Calculated properties

compound, method, remark, result
film of rhombohedral RbIO3(11-20) on tetragonal ScVO4(100), r2SCAN+rVV10 with HSE06 band edges, -, barrier height for holes going from RbIO3 to ScVO4 0.544 eV; barrier height for electrons going from ScVO4 to RbIO3 -0.00774 eV
film of chalcopyrite MgGeP2(001) on cation-ordered rock-salt Li3NbO4(100), r2SCAN+rVV10 with HSE06 band edges, -, barrier height for holes going from MgGeP2 to Li3NbO4 3.34 eV; barrier height for electrons going from Li3NbO4 to MgGeP2 -0.0570 eV
film of λ-NdBO3(101) on K2NiF4-type Ba2ZrS4(001), r2SCAN+rVV10 with HSE06 band edges, 4f levels left out, barrier height for holes going from NdBO3 to Ba2ZrS4 -1.73 eV; barrier height for electrons going from Ba2ZrS4 to NdBO3 3.33 eV
"film of cubic PbSe(100) on orthorhombic GeS(100), lattice match 2", r2SCAN+rVV10 with HSE06 band edges, -, barrier height for holes going from PbSe to GeS 0.313 eV; barrier height for electrons going from GeS to PbSe -1.07 eV
film of C-type Ho2O3(110) on rhombohedral ZnTiO3(10-14), r2SCAN+rVV10 with HSE06 band edges, 4f levels left out, barrier height for holes going from Ho2O3 to ZnTiO3 0.664 eV; barrier height for electrons going from ZnTiO3 to Ho2O3 1.44 eV
film of cubic AlAs(110) on hexagonal InGaO3(11-20), r2SCAN+rVV10 with HSE06 band edges, -, barrier height for holes going from AlAs to InGaO3 2.83 eV; barrier height for electrons going from InGaO3 to AlAs 1.51 eV
film of tetragonal BiOI(001) on cubic BeS(100), r2SCAN+rVV10 with HSE06 band edges, -, barrier height for holes going from BiOI to BeS -0.247 eV; barrier height for electrons going from BeS to BiOI -2.31 eV
film of cubic MgS(100) on rhombohedral RbLuS2(10-14), r2SCAN+rVV10 with HSE06 band edges, -, barrier height for holes going from MgS to RbLuS2 -0.376 eV; barrier height for electrons going from RbLuS2 to MgS 0.225 eV
film of tetragonal ZnSnAs2(110) on tetragonal BaTiO3(110), r2SCAN+rVV10 with HSE06 band edges, -, barrier height for holes going from ZnSnAs2 to BaTiO3 3.22 eV; barrier height for electrons going from BaTiO3 to ZnSnAs2 0.577 eV
film of cubic CaO(100) on rhombohedral CdCN2(01-12), r2SCAN+rVV10 with HSE06 band edges, -, barrier height for holes going from CaO to CdCN2 -0.949 eV; barrier height for electrons going from CdCN2 to CaO 0.766 eV
film of tetragonal ZnGeP2(110) on tetragonal CuGaS2(110), r2SCAN+rVV10 with HSE06 band edges, -, barrier height for holes going from ZnGeP2 to CuGaS2 0.375 eV; barrier height for electrons going from CuGaS2 to ZnGeP2 0.0590 eV
"film of α-GaGeTe(0001) on cubic InP(111)A, lattice match 2", r2SCAN+rVV10 with HSE06 band edges, -, barrier height for holes going from GaGeTe to InP -0.263 eV; barrier height for electrons going from InP to GaGeTe -0.841 eV
film of trirutile ZnSb2O6(100) on TiO2(100) [P42/mnm], r2SCAN+rVV10 with HSE06 band edges, -, barrier height for holes going from ZnSb2O6 to TiO2 -0.604 eV; barrier height for electrons going from TiO2 to ZnSb2O6 -1.17 eV
Fd-3m ZnAl2O4(110) on P-4m2 Si3Ge(112) [diamond structure (110)], r2SCAN+rVV10 with HSE06 band edges, -, barrier height for holes going from ZnAl2O4 to Si3Ge -3.72 eV; barrier height for electrons going from Si3Ge to ZnAl2O4 1.49 eV
film of rhombohedral AlF3(10-14) on tetragonal CuInSe2(110), r2SCAN+rVV10 with HSE06 band edges, -, barrier height for holes going from AlF3 to CuInSe2 -6.91 eV; barrier height for electrons going from CuInSe2 to AlF3 3.09 eV
"Pm-3m SrTiO3(100) on P-4m2 InGaP2(100) [zincblende (110)], fit 3", r2SCAN+rVV10 with HSE06 band edges, -, barrier height for holes going from SrTiO3 to InGaP2 -1.64 eV; barrier height for electrons going from InGaP2 to SrTiO3 -0.0826 eV
film of trigonal La2O3(0001) on orthorhombic RuGa2(001), r2SCAN+rVV10 with HSE06 band edges, -, barrier height for holes going from La2O3 to RuGa2 -3.13 eV; barrier height for electrons going from RuGa2 to La2O3 1.55 eV
film of trigonal CaMg2N2(0001) on cubic BN(110), r2SCAN+rVV10 with HSE06 band edges, -, barrier height for holes going from CaMg2N2 to BN 2.58 eV; barrier height for electrons going from BN to CaMg2N2 0.0915 eV
Immm Sr2PdO3(001) on Pm-3m BaSnO3(110), r2SCAN+rVV10 with HSE06 band edges, -, barrier height for holes going from Sr2PdO3 to BaSnO3 1.90 eV; barrier height for electrons going from BaSnO3 to Sr2PdO3 1.35 eV
"P63/mmc MoTe2(0001) on Cmcm InBr(010), fit 2", r2SCAN+rVV10 with HSE06 band edges, -, barrier height for holes going from MoTe2 to InBr -0.635 eV; barrier height for electrons going from InBr to MoTe2 -0.732 eV
P63/mmc CuAlO2(11-20) on P42/mnm SnO2(101), r2SCAN+rVV10 with HSE06 band edges, -, barrier height for holes going from CuAlO2 to SnO2 2.09 eV; barrier height for electrons going from SnO2 to CuAlO2 2.74 eV
R-3m KErTe2(10-11) on Cmcm InPO4(010), r2SCAN+rVV10 with HSE06 band edges, 4f levels left out, barrier height for holes going from KErTe2 to InPO4 3.56 eV; barrier height for electrons going from InPO4 to KErTe2 0.675 eV
film of cubic LiI(110) on cubic Ca3BiN(110), r2SCAN+rVV10 with HSE06 band edges, -, barrier height for holes going from LiI to Ca3BiN -3.60 eV; barrier height for electrons going from Ca3BiN to LiI 0.658 eV
film of trigonal La2O2S(01-11) on PbFCl-type LaSF(001), r2SCAN+rVV10 with HSE06 band edges, -, barrier height for holes going from La2O2S to LaSF -0.361 eV; barrier height for electrons going from LaSF to La2O2S 1.37 eV
P21/c Ca3WO6(001) on P42/nmc HfO2(001), r2SCAN+rVV10 with HSE06 band edges, -, barrier height for holes going from Ca3WO6 to HfO2 0.482 eV; barrier height for electrons going from HfO2 to Ca3WO6 -1.20 eV
film of orthorhombic Ge2ON2(100) on monoclinic LuNbO4(110), r2SCAN+rVV10 with HSE06 band edges, -, barrier height for holes going from Ge2ON2 to LuNbO4 -0.0762 eV; barrier height for electrons going from LuNbO4 to Ge2ON2 -0.821 eV
Ia-3d Gd3Ga5O12(110) on R-3m CsICl2(10-11), r2SCAN+rVV10 with HSE06 band edges, 4f levels left out, barrier height for holes going from Gd3Ga5O12 to CsICl2 -0.325 eV; barrier height for electrons going from CsICl2 to Gd3Ga5O12 1.67 eV
Pnma NdRhO3(011) on P63/mmc K3P(0001), r2SCAN+rVV10 with HSE06 band edges, 4f levels left out, barrier height for holes going from NdRhO3 to K3P -0.560 eV; barrier height for electrons going from K3P to NdRhO3 0.830 eV
film of cubic Xe(100) on cubic Si(100), r2SCAN+rVV10 with HSE06 band edges, -, barrier height for holes going from Xe to Si -3.14 eV; barrier height for electrons going from Si to Xe 2.72 eV
film of trigonal PtS2(0001) on orthorhombic GeSe(100), r2SCAN+rVV10 with HSE06 band edges, -, barrier height for holes going from PtS2 to GeSe -0.690 eV; barrier height for electrons going from GeSe to PtS2 -0.822 eV
film of cubic ZnSe(110) on half-Heusler HoNiSb(110), r2SCAN+rVV10 with HSE06 band edges, 4f levels left out, barrier height for holes going from ZnSe to HoNiSb -1.15 eV; barrier height for electrons going from HoNiSb to ZnSe 0.782 eV
film of cubic Cu3NbS4(110) on cuprite Cu2O(110), r2SCAN+rVV10 with HSE06 band edges, -, barrier height for holes going from Cu3NbS4 to Cu2O -1.10 eV; barrier height for electrons going from Cu2O to Cu3NbS4 -0.473 eV